Q: What does DFT (LDA) give for Mg3AgCu2 (P4/mmm)?
A: The density of states within about 0.2 eV of the Fermi energy is 0.306 states/eV per atom.

Task: estimate the vdW-DF3-opt1 result for the (101) surface plane of tetragonal Bi4Ti (P4/mcc) (thickness t = 8.9 Å) (remark: doubtful: the average over energy may be far from the value at the Fermi level itself, and can even change the other way).
Answer: density of states within about 0.2 eV of the Fermi energy 0.593 states/eV per atom

Task: estimate the DFT-PBEsol result for tetragonal Al3Ru2 (I4/mmm).
Answer: density of states within about 0.2 eV of the Fermi energy 0.284 states/eV per atom

Q: What does DFT-HSE06 give for the (100) surface of LaZn3Si (I4mm) (8.3 Å film)?
A: The density of states within about 0.2 eV of the Fermi energy is 0.497 states/eV per atom.

Q: What does DFT-r2SCAN give for the (100) surface plane of tetragonal ZrScSi (P4/nmm) (thickness t = 16.0 Å)?
A: The density of states within about 0.2 eV of the Fermi energy is 0.813 states/eV per atom.

Task: estimate the DFT-r2SCAN result for the (11-20) surface plane of trigonal AlW2 (P-3m1) (thickness t = 13.3 Å).
Answer: density of states within about 0.2 eV of the Fermi energy 0.600 states/eV per atom

Task: estimate the vdW-DF2 result for the (101) surface plane of tetragonal GaNb4Ge (P4/mcc) (thickness t = 10.0 Å).
Answer: density of states within about 0.2 eV of the Fermi energy 0.854 states/eV per atom

Task: estimate the BLYP result for the (100) surface of LaNi2SbN (Cmcm) (7.5 Å film).
Answer: density of states within about 0.2 eV of the Fermi energy 0.768 states/eV per atom

Q: What does DFT-HSE06 give for the (101) surface of Y2Sc4Sn3O2 (I4/mmm) (12.8 Å film)?
A: The density of states within about 0.2 eV of the Fermi energy is 0.369 states/eV per atom.

Task: estimate the DFT-HSE06 result for the (110) surface of Zr2NbRh (P4/mmm) (9.3 Å film).
Answer: density of states within about 0.2 eV of the Fermi energy 0.710 states/eV per atom

Task: estimate the DFT (LDA) result for tetragonal AuPt2Fe (P4/mmm).
Answer: density of states within about 0.2 eV of the Fermi energy 0.730 states/eV per atom, average band velocity magnitude at EF 4.908 10⁵ m/s, spin polarization near the Fermi level -24.45 % and maximum local spin moment 2.813 μB

Q: What does DFT-r2SCAN give for hexagonal Hf2CSb (P63/mmc)?
A: The density of states within about 0.2 eV of the Fermi energy is 0.442 states/eV per atom.

Q: What does DFT-PBEsol give for the (100) surface of NbPd8 (I4/mmm) (12.4 Å film)?
A: The density of states within about 0.2 eV of the Fermi energy is 0.970 states/eV per atom.

Task: estimate the DFT-r2SCAN result for a (110) film of CaMgYZn (about 10 Å thick, with Sc for the outermost Ca) (remark: doubtful).
Answer: density of states within about 0.2 eV of the Fermi energy 1.021 states/eV per atom

Task: estimate the DFT (LDA) result for the (010) surface of SrPd2Al (Pmmn) (13.8 Å film) (remark: doubtful).
Answer: density of states within about 0.2 eV of the Fermi energy 0.406 states/eV per atom

Task: estimate the PBEsol+SOC result for the (110) surface plane of NaCl-type plutonium monotelluride (thickness t = 8.7 Å).
Answer: density of states within about 0.2 eV of the Fermi energy 3.556 states/eV per atom, maximum local spin moment 5.267 μB and largest magnitude of the atomic orbital moment μL 2.491 μB

Q: What does DFT-PBEsol give for the (100) surface plane of orthorhombic RhTaSi (Pnma) (thickness t = 9.5 Å)?
A: The density of states within about 0.2 eV of the Fermi energy is 0.419 states/eV per atom.

Q: What does DFT-PBEsol give for the (101) surface plane of tetragonal AlFe5Si4 (P4/mmm) (thickness t = 8.1 Å)?
A: The density of states within about 0.2 eV of the Fermi energy is 0.542 states/eV per atom, the spin polarization near the Fermi level is -17.99 % and the maximum local spin moment is 2.254 μB.

Q: What does DFT-r2SCAN give for the (100) surface plane of tetragonal Ni3Pt (I4/mmm) (thickness t = 5.4 Å)?
A: The density of states within about 0.2 eV of the Fermi energy is 1.263 states/eV per atom, the spin polarization near the Fermi level is -78.67 % and the maximum local spin moment is 0.974 μB.

Q: What does DFT-r2SCAN give for the (100) surface of PdAu4Ag3 (I4/mmm) (4.0 Å film)?
A: The density of states within about 0.2 eV of the Fermi energy is 0.247 states/eV per atom.

Q: What does DFT-r2SCAN give for the (001) surface plane of orthorhombic FeNb8 (Fmmm) (thickness t = 20.5 Å)?
A: The density of states within about 0.2 eV of the Fermi energy is 0.984 states/eV per atom.

Q: What does DFT-r2SCAN give for the (100) surface plane of monoclinic Ru3Cu2O8 (C2/m) (thickness t = 4.7 Å) (remark: doubtful)?
A: The density of states within about 0.2 eV of the Fermi energy is 0.428 states/eV per atom and the maximum local spin moment is 1.163 μB.

Task: estimate the MS0 result for the (100) surface plane of orthorhombic Nb3B4 (Immm) (thickness t = 7.8 Å).
Answer: density of states within about 0.2 eV of the Fermi energy 0.273 states/eV per atom

Task: estimate the DFT-r2SCAN result for the (100) surface plane of orthorhombic CuY2Se (Cmcm) (thickness t = 15.4 Å).
Answer: density of states within about 0.2 eV of the Fermi energy 0.707 states/eV per atom

Task: estimate the DFT-PBEsol result for the (110) surface plane of tetragonal Pd4ZrCa3 (P4/mmm) (thickness t = 4.8 Å).
Answer: density of states within about 0.2 eV of the Fermi energy 0.533 states/eV per atom

Task: estimate the DFT-r2SCAN result for the (001) surface plane of FeB-type lanthanum monosilicide (thickness t = 9.0 Å).
Answer: density of states within about 0.2 eV of the Fermi energy 0.781 states/eV per atom

Task: estimate the AM05 result for trigonal Y3PBi2 (P-3m1).
Answer: density of states within about 0.2 eV of the Fermi energy 0.243 states/eV per atom

Q: What does HSE12 give for hexagonal Ni2BaSi (P63/mmc)?
A: The density of states within about 0.2 eV of the Fermi energy is 0.515 states/eV per atom.

Q: What does HISS give for hexagonal InTi4MgN2 (P-6m2)?
A: The density of states within about 0.2 eV of the Fermi energy is 0.400 states/eV per atom.

Q: What does HISS give for a (0001) film of Co5Ru2 (approximately 14 Å thick, {111} in cubic notation, with copper replacing the outermost ruthenium)?
A: The density of states within about 0.2 eV of the Fermi energy is 0.208 states/eV per atom, the spin polarization near the Fermi level is 7.53 % and the maximum local spin moment is 2.272 μB.

Task: estimate the SOGGA result for monoclinic Ni3W4 (Cm).
Answer: density of states within about 0.2 eV of the Fermi energy 0.913 states/eV per atom

Task: estimate the r2SCAN+rVV10+SOC result for the (100) surface plane of tetragonal InNbTa (I4mm) (thickness t = 3.5 Å).
Answer: density of states within about 0.2 eV of the Fermi energy 1.392 states/eV per atom